{"formula": "K2PdS2", "sg": "Pbam", "xc": "PBEsol", "hole eff. mass (directional harmonic avg.) [mₑ]": 1.254, "modulus of rigidity (Hill average) [GPa]": 16.16, "Hill-averaged Young's modulus [GPa]": 42.07, "polycrystalline Poisson's ratio ν (Hill average)": 0.302, "polycrystalline longitudinal sound velocity [km s⁻¹]": 4.056, "isotropic aggregate VS [km s⁻¹]": 2.161}
{"formula": "BaPtZn", "sg": "P63/mmc", "case": "neutral Pt vacancy, 36-atom cell", "xc": "r2SCAN", "density of electronic states g(E) within roughly 0.4 eV on either side of the Fermi level [states/eV per atom]": 0.442}
{"formula": "CaNiN (calcium nickel nitride)", "sg": "No. 131", "case": "C-for-N substitution (CN), 1 in every 8 substituted", "xc": "r2SCAN", "ΔE_sub [eV]": 1.88}
{"formula": "Pt3Cu2In intermetallic", "sg": "No. 65", "case": "(010) face, thickness t = 18.1 Å", "xc": "r2SCAN", "density of electronic states g(E) within roughly 0.2 eV on either side of the Fermi level [states/eV per atom]": 0.371}
{"formula": "CrIr4 intermetallic", "sg": "No. 87", "case": "(001) face, thickness t = 3.8 Å", "xc": "r2SCAN", "remark": "doubtful", "density of electronic states g(E) within roughly 0.2 eV on either side of the Fermi level [states/eV per atom]": 1.242, "spin polarization near the Fermi level [%]": 28.79, "largest atomic spin magnetic moment [μB]": 3.424}
{"formula": "La3Pt4Ge2 (lanthanum platinum germanide)", "sg": "No. 12", "case": "neutral La vacancy (VLa) (site 1 of 2), 27-atom simulation cell", "xc": "BEEF-vdW", "remark": "doubtful: the cell's symmetry or starting geometry may have kept it from a lower structure", "density of electronic states g(E) within roughly 0.4 eV on either side of the Fermi level [states/eV per atom]": 0.666}
{"formula": "La6AsP2Te3", "sg": "P-1", "case": "neutral P interstitial, 36-atom cell, from the pure elements", "xc": "HSE06", "remark": "doubtful: it includes the strain energy of another functional's geometry", "formation energy E_f [eV]": 1.36}
{"formula": "LaPdIn intermetallic", "sg": "No. 189", "case": "(10-10) face, thickness t = 19.7 Å", "xc": "r2SCAN", "nearest-neighbor distance averaged over all atoms [Å]": 2.926, "slab thickness between the outermost nuclei [Å]": 18.40, "shortest interatomic distance [Å]": 2.802}
{"formula": "Fe5Si (iron silicide)", "sg": "No. 164", "case": "(10-10) face, thickness t = 6.8 Å", "xc": "MACE-MPA-0 (machine-learned potential)", "γ_surf [J/m2]": 2.61}
{"formula": "Co2Ni2Cu3 intermetallic", "sg": "No. 166", "case": "(0001) face, thickness t = 14.3 Å", "xc": "r2SCAN", "magnetic moment per atom [μ_B/atom]": 0.77}
{"formula": "AlBAs2", "sg": "R3m", "case": "(11-20) surface, 3.7 Å film", "xc": "HSE06", "computed Eg [eV]": 1.75}
{"formula": "Ag2GeSTe2(100) surface", "sg": "No. 36", "case": "thickness t = 19.5 Å", "xc": "HSE06", "computed lowest direct band-gap energy E_dir [eV]": 1.028}